First-principles data

Task: estimate the DFT-PBEsol result for Ti3C2Ge in P63/mmc.
Answer: a 3.065 Å and lattice constant c 17.71 Å
Experiment gives Ti3C2Ge (P63/mmc) a = 3.077, c = 17.76 Å (Ti3SiC2 type).

Task: estimate the r2SCAN+D3(BJ)-ATM result for ScInN2 in P3m1.
Answer: polycrystalline shear modulus in the Voigt-Reuss-Hill approximation 49.97 GPa, polycrystalline Young's modulus (Hill) 134.4 GPa, elastic stiffness constant C11 234.2 GPa, elastic stiffness constant C12 128.9 GPa and elastic stiffness constant C13 111.3 GPa